We ran DFT-r2SCAN on AlNaS2 [I4/mcm] and found that its theoretical density is 2.37 g/cc, its E_hull (compound itself excluded from the hull) is 44 meV per atom and its atomisation energy per atom is 4.02 eV atom⁻¹.
Experimentally, LiMnAs (P4/nmm) has a density of 4.02 g/cm³ (LiMnP type, measured density). When LiMnAs [P4/nmm] is calculated with DFT-r2SCAN, the theoretical density is 4.35 g/cc and the atomisation energy per atom is 3.27 eV atom⁻¹.
We ran DFT-r2SCAN on CoSrK2H5 [I4mm] and found that its theoretical density is 2.84 g/cc, its E_hull (compound itself excluded from the hull) is 238 meV per atom and its atomisation energy per atom is 2.39 eV atom⁻¹.
When MnPb4Se5 [R-3m] is calculated with r²SCAN+rVV10, the theoretical density is 7.86 g/cc, the E_hull (compound itself excluded from the hull) is 38 meV per atom and the atomisation energy per atom is 3.62 eV atom⁻¹.
When WTaAs4 [Cm] is calculated with DFT (LDA), the theoretical density is 10.92 g/cc and the DOS at the Fermi level is 0.42 per eV per atom.
When InAsO4 [I-4] is calculated with r²SCAN+rVV10, the theoretical density is 4.06 g/cc, the E_hull (compound itself excluded from the hull) is 179 meV per atom and the atomisation energy per atom is 4.32 eV atom⁻¹.
We ran r²SCAN+rVV10 on TlRb2SbI6 [P-1] and found that its theoretical density is 4.55 g/cc and its atomisation energy per atom is 2.51 eV atom⁻¹.
We ran DFT-r2SCAN on PdZrSi [Pnma] and found that its theoretical density is 7.61 g/cc, its E_hull (compound itself excluded from the hull) is -110 meV per atom, its atomisation energy per atom is 5.86 eV atom⁻¹ and its DOS at the Fermi level is 0.07 per eV per atom.
Experiment gives MgSiN2 (Pna21) a density of 3140 kg/m³, or 3.14 g/cm³ (ceramic, 300 K). When chalcopyrite MgSiN2 [I-42d] is calculated with DFT-r2SCAN, the theoretical density is 3.16 g/cc, the E_hull (compound itself excluded from the hull) is 33 meV per atom and the atomisation energy per atom is 5.33 eV atom⁻¹.
When SnLiP [P63mc] is calculated with LAK, the theoretical density is 3.52 g/cc.
We ran DFT-r2SCAN on rhombohedral NaAsF6 and found that its theoretical density is 3.25 g/cc, its E_hull (compound itself excluded from the hull) is -184 meV per atom and its atomisation energy per atom is 3.74 eV atom⁻¹.
Measurements on TiO2 (P42/mnm) find a density of 4.26 g/cm³ (rutile, specific gravity) and a cohesive energy of 6.5805 eV per atom (rutile, 0 K). When rutile TiO2 [P42/mnm] is calculated with DFT-r2SCAN, the theoretical density is 4.25 g/cc, the E_hull (compound itself excluded from the hull) is 14 meV per atom and the atomisation energy per atom is 6.76 eV atom⁻¹.
When Ni3ZnN [Cmcm] is calculated with DFT-r2SCAN, the theoretical density is 8.31 g/cc, the atomisation energy per atom is 4.12 eV atom⁻¹ and the DOS at the Fermi level is 0.34 per eV per atom.
We ran r²SCAN+rVV10 on Pd2TeI2 [Cccm] and found that its theoretical density is 6.42 g/cc, its E_hull (compound itself excluded from the hull) is 95 meV per atom and its atomisation energy per atom is 3.09 eV atom⁻¹.
Measurements on BiYTe3 (Bi2Te2S type, R-3m) find a density of 6.78 g/cm³ (directly measured density). We ran optB86b-vdW on BiYTe3 [R3m] and found that its theoretical density is 6.63 g/cc and its E_hull (compound itself excluded from the hull) is 18 meV per atom.
We ran r²SCAN+rVV10 on ZnAgKAs4 [I-4m2] and found that its theoretical density is 4.79 g/cc, its E_hull (compound itself excluded from the hull) is 171 meV per atom, its atomisation energy per atom is 2.69 eV atom⁻¹ and its DOS at the Fermi level is 0.24 per eV per atom.